DFT results

According to r²SCAN, strontium metaborate (P21/c) has a shear modulus of 73.5 GPa, a Young's modulus of 182 GPa, a Poisson ratio of 0.24, a density of 4.08 g/cm³, a hydrostatic bulk modulus of 112 GPa and a universal anisotropy index of 0.77.
At the r2SCAN+rVV10 level, ZnBiO2Cl (P21/m) shows an electron effective mass of 1.00 electron masses.
At the r2SCAN+rVV10 level, BiTaTi (P4/nmm) shows a plasma frequency of 4.66 eV, a rms Fermi velocity of 4.77 ×10⁵ m/s, a resistivity times mean free path of 11.4 ×10⁻¹⁶ Ω m², a lowest plasma frequency of 1.26 eV, a highest plasma frequency of 5.64 eV and a resistivity times mean free path along best axis of 7.79 ×10⁻¹⁶ Ω m².
According to r²SCAN, Y2Co4Ge3P (P4mm) has a nearest neighbours (Co–P) of 2.21 Å, a nearest neighbours (Co–Ge) of 2.31 Å, a nearest neighbours (Y–Co) of 3.00 Å and a nearest neighbours (Y–Ge) of 3.05 Å.
At the r2SCAN+rVV10 level, magnesium molybdate (C2/c) shows a mean Bader charge (Mg) of 1.78 e, a mean Bader charge (Mo) of 2.81 e and a mean Bader charge (O) of -1.15 e.
At the r²SCAN level, InAuZr6 (Pm-3) shows a formation energy of -0.34 eV per atom.
At the HSE level, Na2TcBr6 (P21/c) shows a calculated least direct gap of 2.78 eV.
According to r²SCAN, Ag2MgLa8 (C2/m) has an elastic constant (C46) of 5.8 GPa.